## Co4CuAgAl2 (Cmmm)
PBEsol results
remark: doubtful: it relaxed to a cell whose proportions differ from the given one's by over 8%
electronic density of states near the Fermi level (within about 0.4 eV): 1.191 states/eV per atom
degree of spin polarisation around EF: -67.50 %
shear modulus (VRH average): 57.45 GPa
Young's modulus E in the Hill approximation: 154.8 GPa
maximum phonon frequency at Γ (simulation cell): 347.2 cm^-1
maximum local spin moment: 1.081 μ_B

## L12 PtNi3 (Pm-3m)
HSE06 results
electronic density of states near the Fermi level (within about 0.4 eV): 0.439 states/eV per atom
degree of spin polarisation around EF: -47.39 %
maximum local spin moment: 0.973 μ_B

## Nb8Ta3W (No. 12)
PBEsol results
electronic density of states near the Fermi level (within about 0.4 eV): 1.269 states/eV per atom
maximum phonon frequency at Γ (simulation cell): 211.9 cm^-1
mixing enthalpy with respect to I4/mmm Nb2W and I4/mmm Nb2Ta: 4.045 meV atom⁻¹

## ZrWSn2Se3S5 (No. 1)
r2SCAN results
electronic density of states near the Fermi level (within about 0.4 eV): 0.357 states/eV per atom

## CoIr3Ge4 (No. 6)
HSE06 results
remark: doubtful: it relaxed to a cell whose proportions differ from the given one's by over 8%
electronic density of states near the Fermi level (within about 0.4 eV): 0.250 states/eV per atom
maximum phonon frequency at Γ (simulation cell): 289.9 cm^-1
mixing enthalpy with respect to Pnma CoGe and Pnma IrGe: -0.537 meV atom⁻¹

## CaLa2InO (No. 123)
r2SCAN results
electronic density of states near the Fermi level (within about 0.4 eV): 0.541 states/eV per atom

## Mg3Ni5PdSb3 (No. 44)
r2SCAN results
electronic density of states near the Fermi level (within about 0.4 eV): 0.417 states/eV per atom
maximum phonon frequency at Γ (simulation cell): 292.2 cm^-1
mixing enthalpy with respect to Fm-3m MgPd2Sb and Fm-3m MgNi2Sb: 14.05 meV atom⁻¹

## chromium diboride (CrB2) (No. 194)
PBEsol results
electronic density of states near the Fermi level (within about 0.4 eV): 0.377 states/eV per atom

## CaRh2Sn2 (No. 69)
rev-vdW-DF2 results
electronic density of states near the Fermi level (within about 0.4 eV): 0.459 states/eV per atom

## rock-salt TiN (Fm-3m)
r2SCAN results
electronic density of states near the Fermi level (within about 0.4 eV): 0.415 states/eV per atom
shear modulus (VRH average): 203.7 GPa
Young's modulus E in the Hill approximation: 496.8 GPa
C11: 633.7 GPa
C12: 126.5 GPa
C44: 175.8 GPa
expt.: shear modulus 192 GPa (cubic), Young's modulus 350 GPa, C11 631 GPa (cubic), C12 171 GPa (cubic), C44 163 GPa (cubic)

## Ba2CaGaO (P4/mmm)
PBEsol results
electronic density of states near the Fermi level (within about 0.4 eV): 0.517 states/eV per atom
maximum phonon frequency at Γ (simulation cell): 408.7 cm^-1

## Mg5NbO6 (No. 12)
AM05 results
remark: doubtful: a missing or small moment may come from starting with too little spin, or none
electronic density of states near the Fermi level (within about 0.4 eV): 0.582 states/eV per atom

## niobium(III) nitride (NbN) (No. 221)
PBEsol results
electronic density of states near the Fermi level (within about 0.4 eV): 0.709 states/eV per atom

## ScTiZr6Cu4 (No. 107), -2.4% biaxial strain in the (001) plane
r2SCAN results
electronic density of states near the Fermi level (within about 0.4 eV): 0.685 states/eV per atom
ΔE vs. the undeformed cell: 9.615 meV atom⁻¹
mean in-plane stress σ∥ (positive = tensile): -3.334 GPa

## TiVPd8 (No. 83)
PBEsol results
electronic density of states near the Fermi level (within about 0.4 eV): 0.987 states/eV per atom
degree of spin polarisation around EF: 0.66 %
mixing enthalpy with respect to I4/m TiPd4 and I4/m VPd4: 3.123 meV atom⁻¹

## VPd3 (Pm-3m)
PBEsol results
electronic density of states near the Fermi level (within about 0.4 eV): 1.005 states/eV per atom
degree of spin polarisation around EF: 75.98 %
maximum local spin moment: 1.321 μ_B